ZrAg2 [I4/mmm], (100) surface, 5.3 Å film by GGA-PBEsol -> work function 4.12 eV
Ta₂Nb intermetallic [P3̄m1, No. 164], (101̄0) surface plane, 12.0 Å slab by SCAN -> work function 3.90 eV
Sr₅Mg intermetallic [P6̄2m, No. 189], (101̄0) surface plane, 18.2 Å slab by BLYP -> work function 0.67 eV
IrRh4, (110) film, about 8 Å thick ({210} on the underlying cubic axes), with Pt for the outermost Rh by mBEEF -> work function 5.24 eV
molybdenum arsenide (MoAs₂) [C2/m, No. 12], (010) surface plane, 8.2 Å slab by GAM -> work function 4.40 eV
NbRu3 [I4/mmm], (100) surface, 3.8 Å film by LDA -> work function 4.50 eV
scandium zirconium nitride (Sc₃Zr₂N₄) [R3̄m, No. 166], (101̄1) surface plane, 8.3 Å slab by r²SCAN -> work function 3.66 eV
uranium cobalt phosphide (UCoP₂) [P4/nmm, No. 129], (100) surface plane, 3.6 Å slab by r²SCAN (remark: doubtful) -> work function 4.48 eV
Ta₅Mo intermetallic [Cmmm, No. 65], (010) surface plane, 20.8 Å slab by r2SCAN+rVV10+SOC -> work function 4.97 eV
Ni₂Au₃CuSn₆ intermetallic [P3̄1m, No. 162], (112̄0) surface plane, 3.6 Å slab by r²SCAN -> work function 4.62 eV
PdAu2 [R-3m], (11-20) surface, 8.5 Å film by MS-PBEl -> work function 4.89 eV
lanthanum bismuth telluride (La₂BiTe) [I4₁/amd, No. 141], (101) surface plane, 11.6 Å slab by LDA -> work function 3.52 eV